Computed values

With HSE06 + transition-state theory with r2SCAN prefactors, we obtain for interstitial H in amorphous In-Ga-Zn oxide (In:Ga:Zn = 2:1:1) (mean over samples) (remark: a learned potential made the glass; the activation energy is too high, to judge by measurements) a log D (base 10, D in cm²/s) at 100 °C with EF pinned at the CBM and trapping in the -1 charge state of -18.2. Calculations on an ordered monolayer of the alcohol C8H18O (R-OH → RO* + H*, R = octyl, H* on a surface anion) on bare rutile TiO2(110) (2.61 molecules per nm², 1 per cell) with rev-vdW-DF2 (remark: this kind of calculation missed its lab check; sensitive to the slab's thickness) yield a film thickness from the topmost atom of the uncoated substrate to the topmost atom of the monolayer, ignoring hydrogen of 5.6 Å.